We ran r2SCAN+rVV10 on C24H20CuN14O6 (space group P-1, No. 2) and found that its NN N–H separation is 1.03 Å, its NN C–H separation is 1.08 Å, its NN O–N separation is 1.25 Å, its NN C–N separation is 1.33 Å and its NN Cu–N separation is 1.99 Å.
We ran r2SCAN+U on BaFeAtO6 (space group P312, No. 149) and found that its NN At–O separation is 2.00 Å, its NN Fe–O separation is 2.03 Å and its NN Ba–O separation is 2.71 Å.
We ran r2SCAN meta-GGA on Eu2Ni2Br (space group P-6m2, No. 187) and found that its distance between nearest nickel atoms is 2.32 Å, its NN Eu–Ni separation is 3.01 Å and its NN Eu–Br separation is 3.27 Å.
We ran r2SCAN+U on K2AgPuCl6 (space group P2_1/c, No. 14) and found that its NN Pu–Cl separation is 2.72 Å, its NN Ag–Cl separation is 2.73 Å and its NN K–Cl separation is 3.14 Å.
When CrMoO4Cl (space group C2/m, No. 12) is calculated with r2SCAN+U, the NN Mo–O separation is 1.76 Å, the NN Cr–O separation is 1.96 Å and the NN Cr–Cl separation is 2.35 Å.
When Ca3ZnGa3 (space group C2/m) is calculated with r2SCAN meta-GGA, the distance between nearest gallium atoms is 2.55 Å, the NN Zn–Ga separation is 2.58 Å and the NN Ca–Ga separation is 3.11 Å.
When Au4Ge (space group P4/nbm) is calculated with r2SCAN meta-GGA, the NN Au–Ge separation is 2.67 Å.
We ran r2SCAN meta-GGA on TaMoRhPt (space group Pmmm, No. 47) and found that its NN Rh–Pt separation is 2.77 Å and its NN Ta–Mo separation is 2.77 Å.